Calculated properties

[r2SCAN] monoclinic HfO₂ (space group P2₁/c, no. 14), interstitial Ta, charge +3, atom: O with 3 Hf at 2.18 to 2.24 Å, 1 Ta at 2.25 Å and 1 O at 2.62 Å, 2.3 Å from the defect (remark: the ground state's spin is unsure): Bader charge of O (ground state) = -1.35 e, change in the Bader charge of O (from the perfect crystal) = 0.00 e